Computed values

* Pca2_1 ZrO2 (110) slab in vacuum (8 cation layers), polar along c, each face carrying 3 × 2 F in place of 3 O per 37 Å²: one-shot HSE06 on r²SCAN+rVV10 orbitals and geometries (remark: not checked against measurements; it may have no barrier to the lower form; only metastable; the k-mesh can miss a band edge) χ (from bulk CBM, face with higher E_vac) 4.77 eV, EA (bulk band edge, lower-vacuum-level surface) 4.65 eV
* Pca2_1 HfO2 (110) slab in vacuum (8 cation layers), clean slab at +1.5% equibiaxial strain, polar axis along [001]: one-shot HSE06 on r²SCAN+rVV10 orbitals and geometries (remark: not checked against measurements; the k-mesh can miss a band edge) χ (bulk CBM, two-surface average) 0.79 eV
* Pca2_1 Hf0.5Zr0.5O2 (101) slab in vacuum (8 cation layers), P ∥ c, alt. Hf/Zr planes, F⁻ ads. on (+) face, H⁺ ads. on (−) face, 1 each per 37 Å²: HSE06 on r²SCAN+rVV10 geometries (remark: not checked against measurements; sensitive to the arrangement of H; the k-mesh can miss a band edge) E_ea relative to the bulk conduction-band edge (positively polarised face) 2.09 eV, electron affinity χ of the negatively poled surface, referenced to the bulk conduction band minimum 1.14 eV